First-principles data

Compound; System; Functional; Remark; Result
H2* dissociation to 2 H* on (CH3)3CN/Mo(110) at a coverage of 2.9 (CH3)3CN/nm²; surface cell area 1.75 nm²; RPBE//rev-vdW-DF2; "an adsorbed state may be short-lived; it may split as it lands"; activation energy from the adsorbed reactant 0.05 eV
MeSO3H adsorbed on hydroxylated monoclinic HfO2(-111), with 2.3 terminal OH and 2.3 bridging OH per nm²; molecularly adsorbed at 0.76 per nm²; rev-vdW-DF2//r2SCAN+rVV10; "not checked against measurements; at best metastable, as a reacted form is lower in r2SCAN+rVV10"; energy of adsorption, negative when adsorption is favorable -1.27 eV
the aqueous conversion of [Sb(C6H4O2)(OH)(H2O)] (seesaw, singlet, ligand bound by 2 phenolic O) to [Sb(C6H4O2)(OH)] (trigonal pyramidal, singlet, ligand bound by 2 phenolic O); "balanced by liquid water; ligand, in any protonation state: catecholate"; PBE0-D3(BJ)/SMD//B3LYP-D4 with no outer waters; not checked against measurements; Gibbs energy change under standard-state conditions at 25 °C -4.2 kJ mol⁻¹
clean (001) surface of C54-TiSi2; tricarbonyl(cycloheptatriene)molybdenum adsorbed, 1.57 nm² supercell; r2SCAN+rVV10; "a lower, reacted state exists; includes a rearrangement of the surface; the adsorbed molecule has a nearly broken bond; the slab has a lower form"; "shortest molybdenum–silicon distance, from the molecule to the surface 2.52 Å; shortest carbon–titanium distance, from the molecule to the surface 2.24 Å; shortest oxygen–titanium distance, from the molecule to the surface 2.24 Å; maximum Mo-C bond strain in the molecule on adsorption 79 %; net Bader charge of the adsorbed molecule -1.49 e"
SiH2Cl2 on Si(100)(2×1) with a single NH2 and a single H on each dimer, the NH2 groups aligned on one side of the row; molecularly adsorbed at 0.85 per nm²; r2SCAN+rVV10; "not checked against measurements; at best metastable, as a reacted form is lower in r2SCAN+rVV10"; energy of adsorption, negative when adsorption is favorable -0.48 eV
clean NiAl(110); "Br atom (in Br3Si; bonded to Si; one of 2 alike) of reacted SiBr4 (split into Br3Si (on Al and Ni) and Br (on Al and Ni)), θ = 1.08 nm⁻²"; RPBE ΔSCF on r2SCAN+rVV10 geometries; "not checked against measurements; other products may be lower"; chemical shift of the bromine 3d5/2 binding energy relative to bromine bonded to silicon in SiBr4 vapour, corrected by adding the work function of the adsorbate-free surface -2.55 eV
N_O in amorphous In-Ga-Zn-O (In:Ga:Zn = 1:1:4); O site with Ga–O = 1.82 Å and Zn–O = 1.89, 1.92 Å before defect formation; DD-PBE0; "a learned potential made the glass; not checked against measurements, and a related check on crystals missed; a single hole may be bound too weakly; one site in one model"; defect correlation energy U_eff 1.93 eV
a-InZnO (In:Zn = 1:2); "In atom (neighbours O at 2.14, 2.17, 2.25, 2.27 and 2.64 Å; nearest metal Zn at 2.84 Å; 1.81 Å from the defect) with the most spin in its sphere at an O vacancy (charge +1; the missing O was bonded to 2 In and 1 Zn; nearest metals Zn at 1.7 Å, In at 1.8 Å, In at 2.3 Å, In at 3.3 Å and Zn at 3.6 Å)"; r²SCAN; "a learned potential made the glass; this form is never the stable one in HSE06"; "atomic s spin population ρ_s in the PAW sphere 0.068 electrons; p-electron spin moment of the atom within its PAW sphere 0.063 electrons; d contribution to the atomic spin moment inside the PAW sphere 0.009 electrons"
gaseous Ru(OH)4⁺; cation of: tetrahydroxoruthenium; ωB97M-V//ωB97X-D3(BJ); -; spin degeneracy of the electronic ground state 2
hydrogenated amorphous silicon carbon nitride (SiCN:H) with 39 at.% H (model composition Si36N22C28H54); reaction Si-H + HF → Si-F + H2 of one molecule with one Si-H bond, at one 1.5 Å bond picked for a low product, with the attacked Si bonded to 1 H, 2 N and 1 C, and the leaving H to 1 Si, with the molecule beside it, before it reacts; r2SCAN+rVV10; the glass is a bond-switching model; "separation between the Si under attack and the departing H 1.52 Å; Si···F separation of the attacked centre and the guest molecule's F 3.57 Å; distance d(F–H) between the molecule's F and the H being transferred 0.95 Å; H···H separation (leaving atom to transferred atom) 1.44 Å"
the reaction CFO* → CF* + O* on Co(0001); -; r2SCAN+rVV10//rev-vdW-DF2; the same calculation in rev-vdW-DF2 missed its lab check; activation energy from the adsorbed reactant 0.87 eV
the reaction cyclo[CH(SiH2)CHCHCHCH]* → (Cp)* + SiH2* on Si-terminated TiSi(210) (axes b < c < a); -; RPBE//rev-vdW-DF2; not checked against measurements; reaction energy at infinite separation of the adsorbed species -0.49 eV